Computed values

Task: estimate the DFT-r2SCAN result for the (101) surface plane of Ba7Nb2O12 in P2/c, monoclinic.
Answer: surface energy σ 0.75 J m-2

Task: estimate the DFT-r2SCAN result for the (123) surface plane of LiCuP2N4 in I-4, tetragonal (remark: may be polar).
Answer: surface energy σ 2.05 J m-2

Q: What does DFT-r2SCAN give for the (11-1) surface plane of GaAl3N4 in Cm, monoclinic?
A: The surface energy σ is 2.28 J m-2.

Q: What does DFT-r2SCAN give for the (001) surface plane of LiZn5Ti12O30 in Cm, monoclinic (remark: may be polar)?
A: The surface energy σ is 0.99 J m-2.

Task: estimate the r²SCAN+rVV10 result for the (110) surface plane of Mg2Cd2TeS3 in Pmn21, orthorhombic.
Answer: surface energy σ 0.54 J m-2

Task: estimate the DFT-r2SCAN result for the (120) surface plane of Ag20Ge10OS20 in P-1, triclinic.
Answer: surface energy σ 0.43 J m-2

Q: What does r²SCAN+rVV10 give for the (001) surface plane of LiCuSc2Se4 in Pm, monoclinic (another cut) (remark: may be polar)?
A: The surface energy σ is 0.54 J m-2.

Task: estimate the r²SCAN+rVV10 result for the (100) surface plane of Au3TaTe4 in P-43m, cubic.
Answer: surface energy σ 0.44 J m-2

Task: estimate the DFT-r2SCAN result for the (021) surface plane of Sr3Be2ZnSi3 in Cmcm, orthorhombic.
Answer: surface energy σ 1.06 J m-2

Q: What does DFT-r2SCAN give for the (103) surface plane of Sr2Ca3CdO6 in Fddd, orthorhombic?
A: The surface energy σ is 0.68 J m-2.

Task: estimate the r²SCAN+rVV10 result for the (001) surface plane of Ta2O5 in C2/m, monoclinic.
Answer: surface energy σ 1.22 J m-2

Q: What does DFT-r2SCAN give for the (211) surface plane of Ni4Zn3Ge in Im-3m, cubic (no spin)?
A: The surface energy σ is 1.61 J m-2.